Computed values

Cu (111), bare, reaction [C2H5S]* + HfCp(NMe2)3 → NMe2* + [C2H5S]Hf(C5H5)(NMe2)2 (HfCp(NMe2)3 = (cyclopentadienyl)tris(dimethylamido)hafnium) at a full inhibitor layer of ethanethiol (bound by EtSH → C2H5S* + ½ H2; 6.1 per nm²), less one molecule per cell,, lateral cell area: 1.48 nm² by optB88-vdW//r²SCAN+rVV10 (remark: not checked against measurements; from a constrained structure, not a true saddle) => transition-state energy (relative to the separated reactants) 1.80 eV, activation barrier (from the adsorbed state) 2.79 eV
tantalum heminitride (Ta2N) (#162), vacancy-mediated manganese diffusion, substitutional on the Ta site, paired with a Ta vacancy, chemical potentials limited by the elemental phases or spontaneous vacancy formation, competing compounds neglected by RPBE on r²SCAN geometries (remark: the same calculation in r2SCAN missed its lab check; diffusion in real samples may be far faster) => activation energy of diffusion with equilibrium vacancies (Ta-rich) 5.10 eV, activation energy of diffusion with equilibrium vacancies (N-rich) 3.93 eV